According to r2SCAN, PbO₂ (lead dioxide) (Pnma) has a near-Fermi-level density of states (DOS, window half-width ≈ 0.4 eV) of 0.548 states/eV per atom.
According to HSE06, V_O⁰ (4-fold site) in AgPd₂AuO₄ (P2/m) (24-atom host supercell, chemical potentials taken from the elemental phases) (remark: doubtful: it includes the strain energy of another functional's geometry) has a ΔEf of 1.9 eV.
At the HSE06 level, AgZn₂GaO₄ (I4̄2m) shows a theoretical E_gap of 1.6 eV.
According to HSE06, a neutral Fr interstitial in Fr4AuCl3 (Cmmm) (32-atom cell, from the pure elements) (remark: doubtful: it includes the strain energy of another functional's geometry) has a ΔEf of 1.9 eV.
At the r2SCAN level, the (112̄0) YAlCO surface (P6₃mc) (d_slab = 6.9 Å) shows a theoretical E_gap of 1.9 eV.
At the r2SCAN+D3(BJ)-ATM level, the (100) Cu₈Al surface (I4/mmm) (d_slab = 7.6 Å) (remark: doubtful) shows a near-Fermi-level density of states (DOS, window half-width ≈ 0.2 eV) of 0.279 states/eV per atom.
At the PET-OMat-S (machine-learned potential) level, Ni₃Cu₅ (Cmmm) shows a B0 of 167 GPa.
At the LDA level, Ti₅Si (Cmmm) shows a near-Fermi-level density of states (DOS, window half-width ≈ 0.2 eV) of 1.252 states/eV per atom.
According to PBEsol, the (110) face of CoB (cobalt monoboride) (I4₁/amd) (d_slab = 5.2 Å) has a vacuum work function of 5.4 eV.
At the r2SCAN level, Mo_Al (6-fold site) in θ-aluminum oxide (C2/m) (1 in every 12 substituted) (remark: doubtful: differences from other cells or methods may come from unequal k-meshes, smearings or other settings) shows a maximum site-projected spin moment of 1.922 Bohr magnetons.
At the PBEsol+DMFT level, the (101̄0) FeGa₂Al₆ surface (P6̄2m) (d_slab = 6.1 Å) shows a maximum long-time d-shell magnetic moment in the paramagnetic phase of 0.668 Bohr magnetons, a maximum equal-time d-shell moment of 1.711 Bohr magnetons and a quasiparticle mass renormalization of 1.439.
At the AM05 level, MoPd₃Se₈ (R3̄) (remark: doubtful: it includes the strain energy of another functional's geometry) shows a formation energy from the elements of -0.3 eV atom⁻¹.
At the DD-r2SCANH level, Sc₂GaF₉ (P3̄m1) shows a theoretical E_gap of 12.8 eV.
According to r2SCAN, Ba₂Ag₂Zn₄GaPb (C2) has a formation energy from the elements of -0.3 eV atom⁻¹.
According to r2SCAN, Mn₂Ga₂Se₅ (P3̄m1) (remark: not the ground state) has a near-Fermi-level density of states (DOS, window half-width ≈ 0.2 eV) of 0.059 states/eV per atom and a maximum site-projected spin moment of 4.524 Bohr magnetons.
According to r2SCAN+SOC, YPd3Au4 (Immm) has a near-Fermi-level density of states (DOS, window half-width ≈ 0.2 eV) of 0.370 states/eV per atom.